Calculated properties

| crystal | symmetry | system | functional | remark | result |
|---|---|---|---|---|---|
| amorphous InGaZnO4 quenched at 270 K/ps | - | O atom (neighbours Ga at 1.83 Å (which has 4 O), Ga at 1.85 Å (4 O), Zn at 1.98 Å (5 O); 3.2 Å from the defect) at an O vacancy holding one H (charge +1; as H on metal; the missing O was bonded to 2 In and 2 Zn; nearest metals Zn at 2.0 Å, Zn at 2.0 Å, In at 2.1 Å, Zn at 3.2 Å and Ga at 3.3 Å) | LAK ΔSCF on r²SCAN geometries | not checked against measurements; a learned potential made the glass; includes a lasting rearrangement of the glass; without the cell's charged background, about 0.2 eV higher per unit of positive charge | O 1s binding energy relative to the average for oxygen in the defect-free film 0.11 eV |
| zinc-blende cadmium sulfide | F-43m | H(S) | r2SCAN meta-GGA | - | hydrogen Bader net charge at a total defect charge of +1 -0.41 e |
| α-cristobalite SiO2(101) with 4.9 single silanols per nm² | - | etch step (*O)2TiF2 + HCl(g) → (*O)TiClF2 + *OH (HCl breaking the Ti-O back bond; once the site has reacted with 1 HF; Ti in place of the reacting Si atom; the site also has a dative bond to *OH), 1.63 nm² cell | r²SCAN+rVV10 | - | calculated band gap of the thin slab before the reaction step, including surface states 4.55 eV; calculated band gap of the thin slab with adsorbed products, including surface states 3.45 eV |
| OH/NH-terminated β-Si3N4(0001) (6.0 OH/nm², 6.0 NH/nm²) | - | etch step (*N)2(*NH)Si(OH) + HF(g) + HF(g) → (*N)2(*NH)SiF + HF(g) + H2O(g) (HF replacing OH, with a second HF as the proton's relay), in-plane cell area of 1.50 nm² | RPBE//r²SCAN+rVV10 | not checked against measurements; the surface is metastable, as it has a lower form | overall reaction energy (isolated reactants to isolated products) -0.42 eV |
| Mo(NH3)F bound to the (001) face of β-Mo2N terminated by both molybdenum and nitrogen | - | - | rev-vdW-DF2 | - | shortest Mo(adsorbate)–Mo(surface) bond length 2.50 Å; nearest-neighbour F_ads–Mo_surf distance 2.14 Å; d(Mo–F) in the adsorbate 2.15 Å; d(Mo–N) in the adsorbate 2.24 Å; longest N-H bond length in the adsorbate 1.03 Å |
| bare (110)-oriented tungsten surface | - | ordered monolayer of the phosphonic acid C10H6F17O3P (R-PO(OH)2 → RPO3H* + ½ H2, R = 1H,1H,2H,2H-perfluorodecyl), coverage 3.54 molecules nm⁻², 1 per surface cell | BEEF-vdW on rev-vdW-DF2 geometries | not checked against measurements | ΔE_rxn per molecule (vs uncoated surface + gas, negative if favourable) -3.13 eV; WF of the uncoated surface 5.05 eV |
| 4H-SiC | P63mc | W on Si's site, 4H polytype, quasi-cubic (k) Si site, charge +2, no free-carrier scattering, 1e20 defects/cm³, averaged over directions | PBEsol (partly with r²SCAN force constants) + T-matrix and Boltzmann transport | the same calculation in r2SCAN missed its lab check on dopants that give free carriers; the defect's scattering is probably a little low; from a small supercell, whose images affect the defect strongly | lattice thermal conductivity reduction at 300 K 72 %; defect contribution to the thermal resistivity at 300 K 6.1 m K/kW |
| dissociation of adsorbed AlFI2 into AlI2* and F* on Al-terminated Al3Ti(110) | - | - | optB88-vdW//rev-vdW-DF2 | the same calculation in rev-vdW-DF2 missed its lab check | activation energy (Ea) relative to the adsorbed reactant state 0.53 eV; transition-state energy relative to the gas-phase reactant -1.85 eV |
| m-zirconia | - | Y(Zr), ground-state structure at each charge state q | HSE06 hybrid DFT | not checked against measurements | lowest of the three principal elastic dipole components, charge -1, Fermi level pinned to the VBM (positive = lattice dilation) 5.2 eV; elastic dipole P_mid (intermediate eigenvalue, positive for outward expansion of the crystal), charge -1, EF = VBM 8.3 eV; largest eigenvalue of the defect force-dipole tensor at charge -1, with the Fermi level at the valence band edge (positive when the defect expands the lattice) 12.2 eV |
| reaction Ti(CH3CH(CH3)OH)(CH3CH(CH3)O)(NH)* → Ti(CH3CH(CH3)O)(NH)* + CH3CH(CH3)OH* on N/Ti-terminated TiN(100) | - | - | rev-vdW-DF2 | this method missed its lab check | activation energy (Ea) relative to the adsorbed reactant state 0.28 eV |
| cleavage by aqueous H3PO4 of the Ge–N bond in a Ge(OH)3-NHGe(OH)3 cluster modeling the oxidized surface of germanium nitride | - | plus 3 explicit H2O, etchant conc. 1 M, proceeding associatively | ωB97M-V/C-PCM//B3LYP-D4 | this method missed its lab check | complexation free energy at 25 °C (reactant complex minus separated reactants) 29.0 kJ mol⁻¹; first transition-state free energy referenced to the reactants at infinite separation (germanium–oxygen bond formation, 25 °C) 22.1 kJ mol⁻¹; Gibbs free energy of the intermediate (adduct) relative to the separated reactants at 25 °C -14.0 kJ mol⁻¹; Gibbs free energy of TS2 (Ge–N bond cleavage) relative to the separated reactants at 25 °C 2.2 kJ mol⁻¹; relative Gibbs energy of the post-reaction complex (25 °C, separated reactants as zero) -17.5 kJ mol⁻¹ |
| ZB gallium arsenide | - | I(As) | DD-RSH-CAM | this charge state isn't settled | nearest-neighbour distance dNN of I (neighbour: Ga), charge +2 2.79 Å; off-centre displacement of the I atom at charge +2 0.04 Å; nearest-neighbour distance dNN of I (neighbour: Ga), charge 0 2.79 Å; off-centre displacement of the I atom at charge 0 0.34 Å |